First-principles data

1. gallium vacancy near the interface of HfO2 with the (110) surface of GaAs, 5.0 Å from interface 2 on the GaAs side, lower GaAs (110) abutting HfO2, 4×As coordination: hybrid DFT (HSE06) (remark: one site in one model; this method missed its lab check) vertical level above valence band of GaAs (charge -2 to -3) 1.06 eV, relaxation energy after the vertical transition (charge -2 to -3) 0.36 eV, vertical level above valence band of GaAs (charge -3 to -2) 0.50 eV, relaxation energy after the vertical transition (charge -3 to -2) 0.21 eV, mass-weighted displacement ΔQ between the charge states (-2/-3) 3.7 amu^½ Å
2. O vacancy near the Al2O3/As-terminated GaAs(001) interface, in amorphous Al2O3, 2.2 Å from interface 1, where the upper (001) face of GaAs, terminated by As, meets Al2O3, with 4 bonds to Al: hybrid DFT (HSE06) (remark: one site in one model; a metastable level; includes a wider rearrangement of the stack; not converged with the cell's size; this method missed its lab check) vertical level above valence band of GaAs (charge +1 to 0) 0.88 eV, relaxation energy after the vertical transition (charge +1 to 0) 0.64 eV, vertical level above valence band of GaAs (charge 0 to +1) -0.35 eV, relaxation energy after the vertical transition (charge 0 to +1) 0.60 eV, mass-weighted displacement ΔQ between the charge states (+1/0) 4.1 amu^½ Å